Computed values

reaction Ru(dmpd)2* + O* → Ru(dmpd)* + CH3C(CH2)CHC(CH2)(CH3)O* on Ru(10-15) precovered with 5.9 O per nm², 1.69 nm² cell, dmpd: 2,4-dimethylpentadienyl by harmonic transition-state theory on RPBE//rev-vdW-DF2 (remark: the layer rearranges into a higher form than its reference, and a lower one may exist; the search may have missed a lower arrangement of the layer; DFT didn't follow the whole path; may be too fast, as any rise to the separated fragments isn't counted) → log10 of the forward rate constant in s⁻¹ (200 °C, per site at unit coverages) 4.9, log10 of the forward rate constant in s⁻¹ (300 °C, per site at unit coverages) 6.7, log10 of the forward rate constant in s⁻¹ (400 °C, per site at unit coverages) 7.9
CH₂CH(ads) → CH₂C(ads) + H(ads) on the Ir(100) surface by harmonic transition-state theory on rev-vdW-DF2 (remark: this method missed its lab check on barriers) → log10 of the forward rate constant in s⁻¹ (200 °C) 5.7, log10 of the forward rate constant in s⁻¹ (300 °C) 7.1, log10 of the forward rate constant in s⁻¹ (400 °C) 8.1, log10 of the backward rate constant in s⁻¹ (300 °C, per site at unit coverages) 4.5
Br transfer from adsorbed SiBrI₂ to the Mo/Si-terminated tetragonal MoSi₂(110) surface to give SiI₂* and Br* by harmonic transition-state theory on optB88-vdW//rev-vdW-DF2 (remark: the same calculation in rev-vdW-DF2 missed its lab check on barriers) → log10 of the forward rate constant in s⁻¹ (200 °C) 9.3, log10 of the forward rate constant in s⁻¹ (300 °C) 9.9, log10 of the forward rate constant in s⁻¹ (400 °C) 10.2, log10 of the backward rate constant in s⁻¹ (300 °C, per site at unit coverages) 8.3
the reaction SiH3CH3* → SiH2CH3* + H* on Si-terminated NiSi2(111) precovered with 15.6 Si per nm², 1.15 nm² cell by harmonic transition-state theory on optB88-vdW//rev-vdW-DF2 (remark: the same calculation in rev-vdW-DF2 missed its lab check on clean surfaces' barriers) → log10 of the forward rate constant in s⁻¹ (200 °C) 3.2, log10 of the forward rate constant in s⁻¹ (300 °C) 4.7, log10 of the forward rate constant in s⁻¹ (400 °C) 5.7, log10 of the reaction probability per collision from the gas (300 °C) -7.4
the reaction AlH(CH3)* → Al(CH3)* + H* on Al/Cu-terminated θ-CuAl2(101) by harmonic transition-state theory on rev-vdW-DF2 (remark: this method missed its lab check on barriers) → log10 of the forward rate constant in s⁻¹ (200 °C) 10.3, log10 of the forward rate constant in s⁻¹ (300 °C) 10.8, log10 of the forward rate constant in s⁻¹ (400 °C) 11.2, log10 of the backward rate constant in s⁻¹ (300 °C, per site at unit coverages) 9.4
the reaction AlH(Cp)* → Al(Cp)* + H* on Al-terminated NiAl(100) by harmonic transition-state theory on rev-vdW-DF2 (remark: this method missed its lab check on barriers; an adsorbate's ring lies on the surface, and has nearly left its metal) → log10 of the forward rate constant in s⁻¹ (200 °C) 7.2, log10 of the forward rate constant in s⁻¹ (300 °C) 8.3, log10 of the forward rate constant in s⁻¹ (400 °C) 9.1, log10 of the backward rate constant in s⁻¹ (300 °C, per site at unit coverages) 8.2
N(CH₃)₂ ligand loss, Al(N(CH₃)₂)2(C5H5)(ads) → Al(N(CH₃)₂)(C5H5)(ads) + N(CH₃)₂(ads), on the Al-terminated Ni₂Al₃(101̄1) surface by harmonic transition-state theory on optB88-vdW//rev-vdW-DF2 (remark: the same calculation in rev-vdW-DF2 missed its lab check on barriers; an adsorbate's ring lies on the surface, and has nearly left its metal) → log10 of the forward rate constant in s⁻¹ (200 °C) 4.1, log10 of the forward rate constant in s⁻¹ (300 °C) 5.8, log10 of the forward rate constant in s⁻¹ (400 °C) 7.0
the reaction Ti(CH3CH(CH3)O)4* + H* → Ti(CH3CH(CH3)O)3* + CH3CH(CH3)OH* on Si/Ti-terminated Ti5Si3(0001) by harmonic transition-state theory on RPBE//rev-vdW-DF2 (remark: the program warned about an electronic state; the saddle is only one stage's, and another may be higher; a much lower path may exist; DFT didn't follow the whole path) → log10 of the forward rate constant in s⁻¹ (200 °C, per site at unit coverages) -17.5, log10 of the forward rate constant in s⁻¹ (300 °C, per site at unit coverages) -12.1, log10 of the forward rate constant in s⁻¹ (400 °C, per site at unit coverages) -8.4, log10 of the backward rate constant in s⁻¹ (300 °C, per site at unit coverages) -3.5